## BaAg2GeS2Te2 in C2
PBEsol results
conduction-band effective mass: 0.66 m_0

## YHf2N3 in P-3m1, under uniaxial strain of +1% in the [0001] direction
r2SCAN+D3(BJ)-ATM results
DOS near EF (about ±0.2 eV): 0.241 states/eV per atom
energy relative to the unstrained structure: 1.469 meV atom⁻¹
σ_uniaxial (tensile > 0): 3.801 GPa

## LaAuZn2Ge in Imm2
r²SCAN results
theoretical E_gap: 0.00 eV

## In3Ga2Al2P7 in I-4m2
PET-OMAD-S (machine-learned potential) results
atomic volume: 22.4 A^3/atom

## BaSrTiSeS3 in P21
r²SCAN results
formation energy from the elements: -2.07 eV/atom

## SrCaRu2P2 in Imma
r²SCAN results
DOS near EF (about ±0.4 eV): 0.508 states/eV per atom
highest Gamma-point phonon wavenumber of the calculated cell: 389.5 1/cm

## Ti6W3Ni2Pd in Immm
SevenNet-l3i5 (machine-learned potential) results
atomic volume: 15.2 A^3/atom

## PtZn2Al in Pmmn
PET-OMAD-S (machine-learned potential) results
remark: without LO-TO splitting
ω_max(Γ): 276 1/cm